{"compound": "amorphous InGaZnO4 with 6.9 OH/nm²", "system": "reaction [C6H6N]* + Ru(tmm)(CO)3 → [C6H6N]Ru(tmm)(CO)2* + CO (Ru(tmm)(CO)3 = tricarbonyl(trimethylenemethane)ruthenium) at a full inhibitor layer of aniline (bound by aniline + OH* → C6H6N* + H2O; 4.3 per nm²), less one molecule per cell,, 1.16 nm² cell", "method": "r²SCAN+rVV10", "remark": "a spectator ligand has slipped on or left its metal; one patch of a glass that a learned potential made; the slab has a lower form", "reacting Ru-N distance at the transition state [Å]": 2.39, "reacting Ru-C distance at the transition state [Å]": 3.12}